Simulation summary

SevenNet-l3i5 (machine-learned potential) run on cubic ordered Hf0.25Zr0.75N (Pm-3m, no. 221) finished: bulk modulus = 248 GPa
PET-OMat-S (machine-learned potential) run on monoclinic ordered SnGe0.5Si1.5N4 (Pm, no. 6) finished: bulk modulus = 171 GPa
PET-OMat-S (machine-learned potential) run on orthorhombic CoReP (Pnma, no. 62) finished: bulk modulus = 272 GPa
PET-OMat-S (machine-learned potential) run on Si2GeC (P-4m2) finished: bulk modulus = 114 GPa